Relaxed structures from a DFT study of an N vacancy near the interface of HfO2 on GaN(0001)

They can include metastable forms and reference structures, such as a clean host or a free molecule. Learned potentials proposed many of the starting structures, and made any amorphous part.

A periodic cell (Ga150H8Hf72N149O146, charge +2, net moment 1 μB), relaxed in HSE06:
525
Lattice="11.037 11.47 0 -11.92 11.47 0 0.3635 -0.1144 23.3649" pbc="T T T"
N -1.17 7.888 0.036
N -2.527 2.627 0.102
N -6.589 6.407 0.148
N 4.9 6.408 0.142
N -10.479 10.269 0.102
N 1.039 10.31 0.057
N -5.189 11.897 0.086
N 6.284 11.905 0.084
N -2.961 14.075 0.098
N -6.141 14.869 0.091
N 5.337 14.873 0.093
N 2.128 15.452 0.118
N 1.391 18.501 0.139
N -1.668 19.35 0.093
N 0.595 1.634 0.175
N 2.582 4.005 0.167
N -0.485 4.737 0.192
N 1.922 7.026 0.175
N -4.454 8.645 0.203
N 7.01 8.648 0.212
N -7.307 9.355 0.224
N 4.18 9.361 0.245
N 0.129 13.053 0.215
N -0.936 16.19 0.156
N -3.441 5.662 0.273
N -2.133 10.929 0.329
N 9.342 10.948 0.321
N -8.252 12.469 0.341
N -3.904 17.111 0.274
N 3.239 12.467 0.382
Ga 4.384 4.591 0.734
Ga -2.616 9.073 0.68
Ga 3.929 16.055 0.729
Ga 0.112 19.912 0.695
Ga -3.089 20.564 0.72
Ga -0.744 2.934 0.83
Ga -3.93 3.81 0.784
Ga 1.272 5.296 0.807
Ga -1.601 6.146 0.802
Ga -5.62 10.087 0.84
Ga 5.857 10.091 0.847
Ga -8.678 10.615 0.755
Ga 2.827 10.618 0.754
Ga -3.425 12.321 0.789
Ga 8.049 12.333 0.782
Ga -1.18 14.383 0.833
Ga -4.369 15.265 0.783
Ga 0.822 16.737 0.803
Ga -2.079 17.584 0.82
Ga -4.836 6.873 0.942
Ga 3.592 7.636 0.92
Ga -6.524 13.112 0.858
Ga 4.964 13.118 0.872
Ga -9.655 13.695 0.915
Ga 1.808 13.68 0.9
Ga -5.271 18.34 0.948
Ga 3.099 19.085 0.904
Ga -11.8 11.417 0.968
Ga -0.323 11.367 0.976
N 4.452 4.593 2.738
N -2.569 9.138 2.712
N -8.742 10.682 2.748
N 8.035 12.244 2.749
N 4.004 16.052 2.727
N 0.076 19.873 2.7
N -3.029 20.617 2.72
N -0.792 3.017 2.802
N -3.897 3.825 2.757
N 1.356 5.353 2.785
N -1.682 6.122 2.777
N -4.804 6.865 2.848
N -7.901 7.631 2.824
N -5.643 9.986 2.792
N 5.835 9.987 2.805
N 2.73 10.659 2.761
N -3.438 12.232 2.755
N -6.535 13.02 2.794
N 4.948 13.017 2.806
N -9.644 13.74 2.845
N 1.832 13.729 2.839
N -1.238 14.471 2.799
N -4.338 15.291 2.757
N 0.919 16.793 2.764
N -2.136 17.577 2.776
N 3.582 7.643 2.851
N -11.844 11.433 2.868
N -0.36 11.383 2.88
N -5.245 18.339 2.852
Ga -2.569 2.541 3.412
Ga 2.716 4.057 3.416
Ga -0.39 4.804 3.428
Ga -3.471 5.585 3.432
Ga 4.921 6.335 3.45
Ga -4.363 8.675 3.407
Ga 7.146 8.677 3.416
Ga -7.422 9.429 3.398
Ga 4.083 9.436 3.43
Ga -10.493 10.15 3.413
Ga -2.168 10.919 3.422
Ga 9.321 10.922 3.404
Ga -5.204 11.754 3.425
Ga 6.286 11.753 3.433
Ga -8.3 12.455 3.41
Ga 3.187 12.477 3.414
Ga -3.016 14.012 3.415
Ga -6.114 14.811 3.398
Ga 5.358 14.816 3.398
Ga 2.257 15.54 3.408
Ga -0.832 16.28 3.414
Ga -3.889 17.064 3.431
Ga 4.446 17.813 3.427
Ga 1.353 18.583 3.4
Ga -1.689 19.372 3.378
Ga 0.51 1.754 3.469
Ga 1.912 7.02 3.503
Ga -1.42 7.852 3.492
Ga 1.035 10.273 3.522
Ga 0.069 13.234 3.467
N 5.368 14.785 5.349
N -1.7 19.359 5.348
N 0.505 1.766 5.405
N -2.574 2.533 5.374
N 2.71 4.074 5.371
N -0.382 4.824 5.386
N -3.457 5.6 5.379
N 4.918 6.362 5.389
N 1.824 7.117 5.408
N -1.262 7.89 5.393
N -4.337 8.654 5.361
N 7.138 8.653 5.371
N -7.426 9.41 5.354
N 4.056 9.414 5.379
N 0.963 10.164 5.418
N -2.147 10.928 5.37
N 9.332 10.931 5.359
N -5.212 11.714 5.366
N 6.268 11.715 5.373
N -8.31 12.464 5.357
N 3.166 12.46 5.361
N 0.06 13.227 5.402
N -3.016 14 5.375
N -6.11 14.786 5.351
N 2.267 15.536 5.364
N -0.825 16.289 5.375
N -3.903 17.067 5.381
N 4.475 17.829 5.371
N 1.374 18.584 5.36
N 0.517 21.633 5.368
Ga 2.283 2.269 5.985
Ga -0.816 3.038 6.037
Ga 4.484 4.576 6.002
Ga 1.377 5.314 6.041
Ga -1.7 6.085 6.043
Ga -4.799 6.876 6.007
Ga 6.693 6.877 6.018
Ga 3.614 7.642 6.037
Ga 0.501 8.385 6.049
Ga 8.901 9.155 6.02
Ga -5.67 9.927 5.996
Ga 5.828 9.928 6.012
Ga -8.753 10.677 5.99
Ga 2.754 10.687 6.033
Ga 11.1 11.437 5.992
Ga -0.396 11.454 6.027
Ga -3.458 12.218 6.017
Ga 8.031 12.211 6.014
Ga -6.542 12.987 5.97
Ga 4.941 12.988 5.974
Ga 1.839 13.744 5.988
Ga -1.259 14.518 6.036
Ga -4.341 15.281 6
Ga 7.136 15.275 5.997
Ga 4.036 16.048 5.99
Ga 0.937 16.806 6.008
Ga -2.135 17.581 6.01
Ga 3.142 19.103 5.992
Ga 0.056 19.856 6.01
Ga -2.602 9.172 6.053
N 2.283 2.272 7.926
N 4.491 4.575 7.94
N -5.673 9.911 7.942
N -8.76 10.676 7.934
N 11.096 11.454 7.943
N -6.531 12.967 7.907
N 4.944 12.965 7.91
N 1.839 13.739 7.928
N -4.333 15.271 7.949
N 7.145 15.272 7.944
N 4.048 16.043 7.93
N -0.806 3.05 8.006
N 1.383 5.335 7.991
N -1.7 6.104 7.988
N -4.801 6.878 7.963
N 6.678 6.877 7.974
N 3.584 7.63 7.982
N 0.489 8.385 7.988
N -2.586 9.16 7.992
N 8.893 9.157 7.977
N 5.807 9.913 7.957
N 2.722 10.68 7.963
N -0.383 11.455 7.963
N -3.449 12.195 7.966
N 8.028 12.196 7.964
N -1.249 14.517 8.005
N 0.938 16.803 7.971
N -2.144 17.574 7.972
N 3.138 19.097 7.951
N 0.044 19.853 7.966
Ga -8.297 12.468 8.527
Ga 3.182 12.48 8.549
Ga -6.111 14.746 8.536
Ga 5.365 14.746 8.53
Ga 2.286 15.521 8.541
Ga 0.535 1.748 8.589
Ga 2.735 4.046 8.555
Ga -3.482 5.596 8.584
Ga 4.914 6.354 8.61
Ga 1.824 7.122 8.626
Ga -4.358 8.662 8.638
Ga 7.131 8.662 8.642
Ga -7.435 9.408 8.584
Ga 4.054 9.414 8.615
Ga 0.944 10.188 8.58
Ga 9.356 10.928 8.633
Ga -5.228 11.686 8.579
Ga 6.253 11.689 8.588
Ga 0.093 13.228 8.603
Ga -3.028 13.977 8.585
Ga 8.451 13.975 8.579
Ga -0.827 16.319 8.636
Ga -3.915 17.067 8.588
Ga 4.462 17.827 8.587
Ga 1.377 18.592 8.596
Ga -1.723 19.353 8.64
Ga 0.5 21.651 8.552
Ga -0.382 4.844 8.652
Ga -1.283 7.885 8.658
Ga -2.127 10.934 8.652
N -8.274 12.471 10.448
N 2.764 4.034 10.487
N -3.503 5.586 10.526
N -7.45 9.41 10.537
N 0.937 10.199 10.506
N -5.219 11.665 10.52
N 6.257 11.671 10.53
N 3.201 12.482 10.469
N 8.45 13.952 10.547
N -6.109 14.724 10.46
N 5.37 14.722 10.452
N 2.319 15.507 10.476
N -3.945 17.056 10.536
N 0.492 21.661 10.484
N 0.564 1.76 10.56
N 4.879 6.352 10.572
N 1.799 7.117 10.6
N -1.29 7.882 10.607
N -4.364 8.674 10.586
N 7.114 8.672 10.594
N 4.031 9.417 10.563
N -2.1 10.935 10.608
N 9.377 10.933 10.595
N 0.123 13.236 10.571
N -3.031 13.951 10.555
N -0.822 16.325 10.644
N 4.435 17.824 10.55
N 1.353 18.584 10.576
N -1.735 19.348 10.597
N -0.373 4.855 10.652
Ga 7.104 15.253 11.038
Ga 2.371 2.258 11.111
Ga -0.806 3.024 11.061
Ga 4.524 4.525 11.129
Ga 1.471 5.276 11.143
Ga -4.815 6.89 11.138
Ga 0.469 8.451 11.128
Ga -8.774 10.711 11.061
Ga 2.709 10.721 11.089
Ga -6.522 12.955 11.144
Ga 1.926 13.742 11.13
Ga -1.25 14.499 11.071
Ga -4.376 15.254 11.053
Ga 4.081 15.997 11.105
Ga 1.02 16.749 11.12
Ga 0.025 19.914 11.107
Ga 6.667 6.889 11.161
Ga 3.569 7.655 11.201
Ga 11.138 11.441 11.236
Ga -3.483 12.136 11.164
Ga 8.001 12.136 11.157
Ga 4.957 12.962 11.165
Ga 3.117 19.122 11.179
Ga -1.78 6.119 11.288
Ga -2.604 9.158 11.343
Ga 8.88 9.157 11.338
Ga -5.713 9.936 11.258
Ga 5.776 9.939 11.274
Ga -0.341 11.452 11.257
Ga -2.222 17.591 11.296
O -8.989 11.012 12.844
O -0.889 2.785 12.909
O 2.072 5.275 12.948
H -2.63 9.25 12.898
H 8.856 9.255 12.893
O 2.498 11.036 12.868
O -6.538 12.726 12.944
O -1.331 14.261 12.921
O -4.419 15.143 12.92
O 7.057 15.139 12.903
O 4.346 15.686 12.931
O 1.596 16.732 12.937
O 2.502 2.351 12.998
O -5.088 6.88 12.976
O 6.396 6.874 13.004
O 0.637 8.634 12.994
O 4.93 12.738 12.966
O 2.05 13.877 13.023
O -7.126 15.695 12.956
O 0.183 20.086 12.981
O -2.24 6.245 13.05
O 3.397 7.863 13.084
O -5.851 9.915 13.116
O 5.655 9.92 13.133
O -11.59 11.534 13.112
O -0.111 11.556 13.126
O -3.621 12.072 13.086
O 7.864 12.076 13.08
O -2.667 17.713 13.069
O 2.932 19.322 13.064
Hf 0.69 1.917 13.946
Hf 1.54 7.052 13.895
Hf -3.115 13.93 13.886
Hf 8.363 13.938 13.878
Hf 1.074 18.502 13.885
Hf 0.246 13.401 13.984
Hf -5.055 5.086 14.067
Hf -7.997 12.276 14.123
Hf -5.486 16.552 14.107
Hf -6.36 8.018 14.167
Hf 5.13 8.021 14.206
Hf 3.481 12.288 14.171
Hf -10.264 10.188 14.311
Hf 1.225 10.206 14.335
Hf 2.882 15.803 14.316
Hf 3.347 4.352 14.352
O 4.705 6.027 14.643
Hf -4.621 11.064 14.6
Hf 6.872 11.078 14.598
O 4.246 17.488 14.6
O -0.049 5.994 14.657
O -0.499 17.452 14.69
O -2.522 4.104 15.019
Hf -2.062 6.199 14.983
O -4.689 8.995 14.962
O 6.792 9.009 15.001
O -2.973 15.564 15.039
Hf -2.512 17.66 15.006
O 1.467 3.414 15.129
O -8.413 10.445 15.141
O 1.446 12.287 15.148
O 3.085 10.45 15.167
O -10.044 12.291 15.156
O 1.025 14.878 15.21
O -1.019 1.835 15.345
O 2.413 5.923 15.42
O -1.482 13.301 15.351
O -7.933 13.97 15.412
O 3.533 13.998 15.445
O 1.955 17.37 15.418
O 1.433 8.301 15.473
O -6.364 11.834 15.535
O -4.197 13.18 15.502
O 7.306 13.19 15.501
O 0.981 19.751 15.464
O -4.062 6.305 15.552
O 5.134 11.841 15.552
O -4.507 17.744 15.579
O -0.156 10.181 15.795
O -5.951 15.558 15.812
O 5.577 15.552 15.761
O -0.598 21.652 15.784
O -2.967 10.714 15.862
O 8.526 10.74 15.879
O -7.216 8.358 16.093
O 4.249 8.357 16.133
O -1.803 7.938 16.227
O -2.245 19.421 16.211
Hf 0.681 4.926 16.277
Hf 0.232 16.422 16.332
Hf -3.673 8.83 16.643
Hf 7.829 8.872 16.672
Hf -1.242 11.64 16.664
Hf 10.265 11.665 16.671
Hf -5.903 13.67 16.691
Hf 5.562 13.682 16.691
O -1.522 5.28 16.807
Hf -7.311 10.359 16.832
Hf -2.14 3.13 16.863
Hf 4.18 10.365 16.863
Hf -9.382 13.614 16.933
Hf -2.575 14.607 16.879
O -1.97 16.741 16.851
Hf 2.073 13.669 17.015
Hf 2.518 18.58 16.995
Hf 2.952 7.088 17.051
Hf 0.01 8.572 17.143
O -5.272 10.144 17.124
Hf -0.455 20.062 17.133
O 6.206 10.136 17.174
O 2.439 4.25 17.257
O 4.173 17.297 17.292
Hf -4.839 5.448 17.374
O 4.574 5.853 17.4
O 0.786 6.563 17.424
O 1.949 15.802 17.378
Hf -5.296 16.917 17.441
O 0.377 12.695 17.527
O 0.273 18.079 17.497
O 0.844 1.266 17.568
O -0.169 3.664 17.629
O -4.401 14.906 17.572
O 7.081 14.92 17.57
O -0.59 15.101 17.631
O -8.401 11.932 17.704
O 3.092 11.974 17.694
O 1.618 20.363 17.848
O -4.665 7.493 17.873
O 6.915 7.484 17.9
O 2.041 8.854 17.912
O -2.135 12.913 18.021
O 9.35 12.922 18.013
O -7.581 14.203 18.13
O 3.974 14.29 18.087
O -0.881 10.179 18.166
O -1.289 21.667 18.172
O -5.804 12.375 18.348
O 5.648 12.379 18.352
O -3.316 9.526 18.649
O 8.196 9.579 18.671
Hf 3.734 4.599 18.822
Hf -1.139 5.58 18.8
O -3.081 5.847 18.763
O -7.076 9.86 18.846
Hf 3.366 16.185 18.791
O -3.558 17.212 18.845
O 4.383 9.832 18.876
Hf -1.59 17.059 18.861
O -0.786 7.598 19.078
Hf -5.107 10.549 19.138
O 2.626 18.186 19.068
O -1.576 19.083 19.126
Hf 0.035 2.317 19.203
O 2.946 6.65 19.204
Hf 6.363 10.555 19.178
Hf -0.401 13.733 19.178
O -6.123 16.222 19.236
O 5.416 16.319 19.233
O 1.7 14.168 19.337
O 1.981 3.083 19.442
O -1.457 3.731 19.648
Hf -7.578 12.507 19.629
Hf 3.868 12.612 19.596
Hf -3.731 7.561 19.709
Hf -8.631 8.902 19.701
O -1.851 15.173 19.676
Hf -3.993 19.05 19.703
Hf 2.829 8.937 19.764
Hf -1.854 10.454 19.916
Hf 9.65 10.488 19.936
O -0.047 0.569 20.271
O 2.276 10.732 20.32
O -0.556 12.023 20.268
O -5.104 8.915 20.449
O 6.454 8.904 20.431
O -9.091 10.701 20.377
O -3.564 11.601 20.404
O 7.908 11.638 20.424
O -6.187 11.48 20.746
O 5.252 11.522 20.74
O -6.373 13.911 20.718
O 5.075 13.964 20.693
O 0.907 16.566 20.761
O 0.888 19.349 20.824
O -2.463 8.661 20.878
O 3.876 4.65 20.977
O -1.502 5.892 21.032
O 3.452 16.172 20.952
O -2.885 20.23 21.002
O 1.269 5.212 21.078
Hf -0.683 7.764 21.15
O -7.505 7.917 21.141
O 4.022 7.98 21.148
Hf -5.761 15.818 21.133
Hf 5.679 15.859 21.141
O -1.867 17.355 21.087
O -4.66 6.446 21.194
O 1.379 8 21.176
O -9.03 12.983 21.226
O -5.056 17.909 21.165
O -0.749 21.335 21.214
O 0.084 2.829 21.32
O -0.385 9.86 21.255
O -0.235 14.279 21.303
O -3.986 14.842 21.278
O 7.459 14.861 21.276
Hf -1.103 19.298 21.288
Hf 2.759 6.379 21.426
O 2.499 12.933 21.358
Hf 1.701 14.808 21.434
Hf 2.169 17.904 21.425
Hf 2.014 3.354 21.525
Hf -4.811 12.774 21.483
Hf 6.633 12.792 21.484
Hf -10.47 11.409 21.583
Hf 0.952 11.468 21.568
Hf -1.548 3.93 21.679
Hf -1.912 15.378 21.692
Hf -5.746 8.034 22.099
Hf 5.811 8.019 22.06
H -3.648 17.223 22.647
H -3.196 5.788 22.651
H -1.658 10.818 22.684
H 9.801 10.828 22.676
H 3.532 12.45 22.73
H -7.942 12.47 22.692
Ga 1.06 8.346 23.308
